DFT results

With r²SCAN, we obtain for the (1 1 0) face of tetragonal AlMnSi in I4mm, #107 (terminated by AlMnSi over AlMnSi) a workfunction of 4.30 eV.
With r2SCAN with HSE06 band edges, we obtain for the Oᵢ defect in monoclinic YP₅O₁₄ in C2/c, #15 (at the defect's most favorable μ limit) a formation energy (E_F = E_g/2) of 1.37 eV.
With HSE, we obtain for Se vacancy in GeIrSe in P21 (site 2a at 0.15 0.75 0.62) (remark: further charges may be stable) a trap level E_t − E_v (0/-1) of 0.92 eV and a trap depth E_c − E_t (0/-1) of 0.44 eV.
With HSE, we obtain for the Y_Hf–Si_Hf pair in monoclinic HfO₂ in P2₁/c, #14 a trap level E_t − E_v (0/-1) of 0.98 eV and a trap depth E_c − E_t (0/-1) of 4.71 eV.
With r2SCAN with HSE06 band edges, we obtain for the S_Zn defect in monoclinic ZnHgS₂ in Cm, #8 (lattice site 2a (0.49 0 0.48), growth environment most favourable for its incorporation) (remark: further charges may be stable) a defect formation energy at the valence band maximum (q = +4) of 1.03 eV, a defect formation energy at the valence band maximum (q = +3) of 0.91 eV, a defect formation energy at the valence band maximum (q = +2) of 1.04 eV, a defect formation energy at the valence band maximum (q = +1) of 1.36 eV and a defect formation energy at the valence band maximum (q = 0) of 2.01 eV.
With r2SCAN with HSE06 band edges, we obtain for the Seᵢ defect in cubic WSnCu₆Se₈ in F-43m, #216 (at the defect's most favorable μ limit) (remark: further charges may be stable) a defect formation energy at the valence band maximum (q = 0) of 2.11 eV and a defect formation energy at the valence band maximum (q = -1) of 3.65 eV.
Calculations on the N_Sn defect in orthorhombic SnSr₂ in Pnma, #62 with DD-RSH-CAM yield a trap level E_t − E_v (+1/0) of 0.34 eV and a trap depth E_c − E_t (+1/0) of 0.21 eV.
Calculations on the (10-12) surface of SrCd2As2 in P-3m1 (ending in half a plane of Sr over Cd, from the bulk band edges) with r2SCAN+rVV10 yield an electron affinity of 2.78 eV.
Calculations on Sb on Ga's site in Ga3AlSb4 in P-43m with r2SCAN+rVV10 with HSE06 band edges (remark: further charges may be stable) yield an emission linewidth at room temperature for electron capture by the +2 charge state of 0.16 eV.
Calculations on tetragonal RuSrO₃ in I4/mcm, #140 with r²SCAN yield a Ru–O nearest-neighbor distance of 1.98 Å and a Sr–O nearest-neighbor distance of 2.56 Å.
Calculations on the Sb_Ge defect in cubic RhNbGe in F-43m, #216 with HSE (remark: further charges may be stable) yield a trap level E_t − E_v (+1/0) of 1.34 eV and a trap depth E_c − E_t (+1/0) of 0.00 eV.
With r²SCAN, we obtain for the (110) surface of Ag2CuAsS4 in I-4 (ending in S over AgAs, from the bulk band edges) an ionization energy of 6.03 eV.
Calculations on the Au_Zn defect in rhombohedral GaInZnO₄ in R3m, #160 with DD-RSH-CAM (remark: further charges may be stable) yield an E_ZPL (hole capture, initial charge 0) of 2.68 eV, a relaxation energy for hole capture in charge state 0 of 1.26 eV, an average phonon energy for hole capture in charge state 0 of 54 meV, a classical activation barrier to radiationless hole capture at a centre of charge 0 of 0.40 eV, an emission maximum assuming radiative hole capture by a center of charge 0 of 1.42 eV and a PL FWHM (300 K, hole capture, initial charge 0) of 0.70 eV.
Calculations on the (01-12) face of boron subarsenide (B₆As) (terminated by 3 B over As, from the bulk band edges) with r²SCAN yield an ionization energy of 6.23 eV.
With r²SCAN, we obtain for the (10-10) face of hexagonal AuLuSi in P-6m2, #187 (terminated by a half layer of Lu over Si) a workfunction of 2.88 eV.
With r2SCAN+rVV10, we obtain for the (011) surface of C16H12NiO12 in P-1 (ending in O over H and CH) a Δz of surface O (positive away from the slab center) of 0.12 Å.